DFT results

[HSE06+BSE] GaAlB2N4 [#160], +1% biaxial strain in the (0001) plane: binding energy of the lowest Q = 0 exciton = 0.421 eV, lowest dipole-allowed exciton energy = 4.431 eV, BSE refractive index at 589 nm = 2.237